DFT results

* A7 Sb: LDA (remark: doubtful) average DOS within approximately ±0.2 eV of the Fermi level 0.083 states/eV per atom
* IrAgSi2 (Pmn21): PET-OMAD-S (machine-learned potential) VRH shear modulus G 59.96 GPa, modulus of elasticity (Hill average) 160.7 GPa
* Ti₄TeS₃ (No. 187), v_{S} (q = 0) defect (site 1 of 2), relative to the pure elements, supercell of 32 atoms: SCAN (remark: doubtful: it includes the strain energy of another functional's geometry) E_form 4.59 eV
* MgCaCl₄ (No. 12), Se_{Cl} defect (next to 1 Ca and 2 Mg), 1 of 24 replaced: PBE+D3(BJ) unit-cell parameter a 13.41 Å, cell length b 3.887 Å, c 6.711 Å, ⟨dNN⟩ (dopant site, 3-fold coordination) 2.746 Å, volume change per atom 0.592 %
* ZnMgSi₂O₆ (No. 146): GGA-PBE ρ 4.364 g/cm^3, average nearest-neighbor distance 1.832 Å, unit-cell parameter a 4.792 Å, c 13.88 Å, mean Si–neighbor distance (6 nearest neighbors) 1.812 Å
* rhombohedral Sb2Te3 (R-3m), sheet, 3 layers: r2SCAN+D3(BJ) electron affinity χ 4.25 eV
* akimotoite (MgSiO₃), (101̄1) surface, 8.0 Å thick film: GGA-PBE average nearest-neighbor distance 1.781 Å, slab thickness between the outermost nuclei 7.487 Å, smallest interatomic separation 1.634 Å
* HfCd₂SiO₆ (No. 8): MACE-MPA-0 (machine-learned potential) (remark: doubtful: the cell and its end members may not have kept one structure) CdHfO₃–CdSiO₃ mixing energy (Cm endmembers as reference) 54.08 meV per atom
* PbSi₅C₆ (No. 8): PET-MAD-S 1.6 (machine-learned potential) bulk modulus K 194 GPa
* Cd₂SSe (No. 129), (100) surface, 8.0 Å thick film: LDA ionization potential 5.56 eV
* Sc₂InN₃ (No. 164), (101̄0) surface, 8.4 Å thick film: GGA-PBE electron affinity χ 3.46 eV
* GeSi3 (Amm2), neutral Ge-on-Si antisite (next to 4 Si), under +0.75% of biaxial strain in the (11-20) plane, 32-atom cell: HSE06@PBE computed largest spacing between adjacent energy levels near the Fermi level 0.808 eV, computed E_gap (HOMO-LUMO) 0.808 eV
* Al₆GaAs₇ (No. 8), v_{As} (q = 0) defect (site 6 of 7), relative to the pure elements, supercell of 42 atoms: GGA-PBEsol (remark: doubtful: it includes the strain energy of another functional's geometry) E_form 4.07 eV
* K2BrCl (P4/mmm), neutral Br vacancy, 32-atom cell, from the pure elements: MACE-MPA-0 (machine-learned potential) E_form 2.96 eV
* PtSnSe₂S₂, two-dimensional structure: r²SCAN average nearest-neighbor distance 2.468 Å, geometric thickness (center to center of the outermost atoms) 2.876 Å, unit-cell parameter a 3.692 Å, cell length b 6.379 Å, mean Se–neighbor distance (3 nearest neighbors) 2.571 Å, mean S–neighbor distance (3 nearest neighbors) 2.523 Å
* SnGe (No. 51), (001) surface, H-terminated 6.2 Å slab: GGA-PBEsol ionization potential 4.91 eV